Computed values

[r2SCAN+rVV10] Si_Hf at the 180° domain wall on (110) in polar orthorhombic HfO₂ (space group Pca2_1), with the tetragonal pattern reversed and the polar layers in register, charge 0, defect at (0, 0, 0) of the non-polar parent's cell, one defect per 73 Å² of wall: shortest silicon bond at the most stable domain-wall position = 1.70 angstrom, Bader charge of Si at its most stable site at the domain wall = 3.29 e, shortest bond length of Si in the energetically favoured domain = 1.74 angstrom, Bader atomic charge of Si in the domain where it is most stable = 3.28 e
[r2SCAN+rVV10] Si_Hf at the 180° domain wall on (100) in polar orthorhombic Hf₀.₅Zr₀.₅O₂ (space group Pca2_1), tetragonal pattern continued through the wall, zero offset of the polar layers, cation order of alternating c planes, one defect (q = 0) per 51 Å² of wall, located at (0, 0, 0) in the cell of the nonpolar parent: shortest silicon bond at the most stable domain-wall position = 1.67 angstrom, Bader charge of Si at its most stable site at the domain wall = 3.30 e, shortest bond length of Si in the energetically favoured domain = 1.67 angstrom, Bader atomic charge of Si in the domain where it is most stable = 3.30 e